First-principles data

When the reaction cyclo[CH2CH2CH2CHCH]* → cyclo[CH2CH2CHCHCH]* + H* on Si-terminated C49-TiSi2(021) (axes a < c < b) is calculated with rev-vdW-DF2 (remark: this method missed its lab check), the reaction barrier measured from the adsorbed reactant is 1.26 eV and the E_a,app (from the gas-phase reactant) is 0.01 eV.

When the reaction cyclo[C(CHCH)CCHCHCHCH]* → cyclo[C(CHCH)CCCHCHCH]* + H* on Mo(321) is calculated with r²SCAN+rVV10//rev-vdW-DF2 (remark: the same calculation in rev-vdW-DF2 missed its lab check), the reaction barrier measured from the adsorbed reactant is 0.16 eV.

When the reaction Ru(chd)(CO)3* → Ru(chd)(CO)2* + CO* on Ru(10-15) (chd: 1,3-cyclohexadiene) is calculated with rev-vdW-DF2 (remark: this method missed its lab check; it probably has a faster way to split), the reaction barrier measured from the adsorbed reactant is 0.07 eV and the E_a,app (from the gas-phase reactant) is -4.00 eV.

When CCN* dissociation into CN* and C* on Rh(111) is calculated with optB88-vdW//rev-vdW-DF2 (remark: the same calculation in rev-vdW-DF2 missed its lab check), the reaction barrier measured from the adsorbed reactant is 1.31 eV.

When IrHCl2* dissociation to IrCl2* + H* at the (111) surface of iridium is calculated with optB88-vdW//rev-vdW-DF2 (remark: the same calculation in rev-vdW-DF2 missed its lab check), the reaction barrier measured from the adsorbed reactant is 0.35 eV.